Calculated properties

crystal, case, theory, remark, "effect of solute on work of separation, per solute atom, Rice-Wang (positive = cohesion-enhancing, negative = embrittling), without solute rearrangement to other surface sites [eV]", change in the Griffith work of interfacial separation due to the solute (solute left at the site where cleavage finds it) [J m⁻²]
Sb at the bcc Mo Σ19 (116)[1-10] symmetric tilt boundary, solute coverage of one atom per 0.61 nm², r²SCAN, only its sign was checked against measurements, -1.41, -0.37